First-principles data

Q: What does DFT (LDA) give for TiO<sub>2</sub>:Al,H (rutile, 1 Al_Ti + 1 H_i in 8 f.u.) (lowest-energy configuration found, (110) film under 0% biaxial strain, space group P1, ideal rutile axes with a ≤ b) (remark: not checked against measurements)?
A: The lattice constant a is 4.464 Å, the lattice constant b is 4.615 Å, the lattice constant c is 2.913 Å, the volume per formula unit is 30.01 Å³ and the largest deviation of a cell angle from 90° is 0.7 degrees.

Q: What does DFT-r2SCAN give for MoSi2-type Hf<sub>2</sub>Cu [No. 139]?
A: The lattice constant a is 3.159 Å and the lattice constant c is 11.143 Å.
As measured, it has a = 3.17, c = 11.133 Å (MoSi2 type).

Task: estimate the DFT-r2SCAN result for cubic rocksalt (B1) ZnO with 8.33% beryllium substitution on the cation sublattice (relaxed lattice parameters and positions (zero stress), one Zn<sub>44</sub>Be<sub>4</sub>O<sub>48</sub> SQS, no configurational averaging) (remark: not checked against measurements).
Answer: lattice constant a 4.261 Å

Q: What does r²SCAN+rVV10 give for zinc blende AlN with Zn on 4.17% of the cation sites and Ti on 4.17% of the cation sites (stress-free, one quasi-random Al44Zn2Ti2N48 cell) (remark: not checked against measurements)?
A: The lattice constant a is 4.384 Å.

Task: estimate the DFT-r2SCAN result for zinc blende Al0.67Sc0.33N with Be on 6.25% of the cation sites and compensating vacancies on 2.08% of the N sites (stress-free, one quasi-random Al29Sc16Be3N47 cell) (remark: not checked against measurements).
Answer: lattice constant a 4.515 Å

Q: What does DFT (LDA) give for GaN with 4.17% cation-site Gd doping in the layered-hexagonal (h-BN-type) phase, layers held planar (relaxed lattice parameters and positions (zero stress), one Ga<sub>46</sub>Gd<sub>2</sub>N<sub>48</sub> SQS, no configurational averaging) (remark: not checked against measurements)?
A: The lattice constant a is 3.311 Å and the lattice constant c is 4.674 Å.

Task: estimate the DFT-r2SCAN result for cubic rocksalt (B1) Al<sub>0.75</sub>Sc<sub>0.25</sub>N with 8.33% lanthanum substitution on the cation sublattice (relaxed lattice parameters and positions (zero stress), one Al<sub>32</sub>Sc<sub>12</sub>La<sub>4</sub>N<sub>48</sub> SQS, no configurational averaging) (remark: not checked against measurements).
Answer: lattice constant a 4.371 Å

Task: estimate the RPBE result for LiRh<sub>3</sub> [No. 44] (setting with a shortest and b longest).
Answer: lattice constant a 2.695 Å, lattice constant b 8.714 Å and lattice constant c 4.722 Å